Simulation summary

a-SiO2 with a surface OH coverage of 4.1 per nm², butylphosphonic acid adsorbed, surface cell area 1.45 nm², p = 10 Pa
functional: transition-state theory on optB88-vdW//r2SCAN+rVV10
remark: not checked against measurements; one patch of a glass that a learned potential made; the slab has a lower form
log10 of the fractional coverage of physisorbed or chemisorbed intact molecules in equilibrium with the gas at 250 °C, not counting reactions: -0.6